Formula; Space group; System; experiment; Theory; Remark; Magnetic moment [μB/atom]
Zn2Gd; Fd-3m; -; -; LDA; -; 0.00
calcium lanthanum cobalt arsenide (CaLaCo4As4); P4/mmm, tetragonal; -; -; r²SCAN; -; 0.36
yttrium iron germanide (YFe2Ge2); I4/mmm, tetragonal; +2.25% biaxial strain in the (001) plane; -; r²SCAN; doubtful: it relaxed to a cell whose proportions differ from the given one's by over 8%; 1.06
barium calcium manganese oxide (BaCaMnO4); I4mm, tetragonal; +1.5% uniaxial strain along [001]; -; GGA-PBEsol; -; 0.00
iron boride (Fe2B); I4/mcm, tetragonal; -1.2% biaxial strain in the (001) plane; unstrained Fe2B (CuAl2 type, I4/mcm): saturation moment per atom 1.27 μB; r2SCAN+rVV10; -; 1.52
MnSeO4; Cmcm; -; -; GGA-PBEsol; -; 0.83
Cr6AlSi; P4/mmm; -; -; LAK; doubtful; 0.62
intermetallic Hf2MnCo3; R-3m, rhombohedral; -; -; PBEsol+SOC; -; 0.42
manganese boride (Mn5B6); Cmmm, orthorhombic; spins ferromagnetic; -; LDA; doubtful: the result may owe much to the strain of another method's geometry; 0.70
intermetallic W2CoPt; Pmmm, orthorhombic; on the lattice of W2IrPt; -; r2SCAN-L; -; 0.21
rubidium chromium sulfide (RbCrS2); C2/c, monoclinic; -; -; r2SCANh; -; 0.00
ordered TiCo2Ga0.5Al0.5; P4/mmm, tetragonal; P4/mmm order with 67% unlike pairs; -; r²SCAN; -; 0.25
FrCrSe2; R-3m; -; -; AM05+U; -; 0.75
intermetallic PuAl2; Fd-3m, cubic; -; -; HISS; not the ground state; 1.94
copper manganese aluminum oxide (Cu2MnAlO4); P-3m1, trigonal; -; -; MS-PBEl; -; 0.50
intermetallic FeNi4Zn3; P4/mmm, tetragonal; -; -; r²SCAN; -; 0.48
CsErS2; R-3m; -; -; GGA-PBEsol; -; 0.75
NaMoIn2F6; I4/mmm; -; -; HSE06; -; 0.30
intermetallic Ta2Co7; C2/m, monoclinic; -; -; HSEsol; -; 1.26
intermetallic NbRhCo4; F-43m, cubic; spins up-up-down-down; -; LDA; -; 0.00
Ba2CoZnO2S2; P3m1; +2.4% biaxial strain in the (0001) plane; -; HSE06; -; 0.38
CsRbCdNiF6; F-43m, cubic; spins ferromagnetic; -; AM05; -; 0.20
intermetallic Zr2OsCo; R-3m, rhombohedral; +3% biaxial strain in the (110) plane, other dimensions held; -; HSE06; not the ground state; 0.00
calcium copper iron germanide (CaCuFeGe2); I-4m2, tetragonal; +1.2% biaxial strain in the (001) plane; -; GGA-PBEsol; not the ground state; 0.43